Calculated properties

Calculations on CO on the fully Si–CH3 terminated Si(111) surface (coverage 0.87 × 10¹⁴ cm⁻², molecular state) with r2SCAN+rVV10 yield a sum of the net atomic Bader charges over the adsorbate of -0.01 e and an adsorption-induced vacuum level shift of 0.00 eV.
With r2SCAN+rVV10, we obtain for trimethylsilyl chloride adsorbed on the bare (110) surface of GaAs (coverage 0.74 × 10¹⁴ cm⁻², molecular state) a sum of the net atomic Bader charges over the adsorbate of 0.02 e and an adsorption-induced vacuum level shift of -0.83 eV.
With rev-vdW-DF2, we obtain for ring-C5 adsorbed on Mo(321) (ring-C5: a ring of bare carbon atoms) a Bader net charge Q_ads of -2.51 e, an adsorption-induced work function change at a coverage of one adsorbate per 1.11 nm² of 0.21 eV and a maximum harmonic vibrational wavenumber of the adsorbate of 953 1/cm.
Calculations on Mo(CO)3 adsorbed on Si-terminated hexagonal MoSi2(10-11) with rev-vdW-DF2 yield a Bader net charge Q_ads of 0.00 e, an adsorption-induced work function change at a coverage of one adsorbate per 1.07 nm² of 0.46 eV and a maximum harmonic vibrational wavenumber of the adsorbate of 1994 1/cm.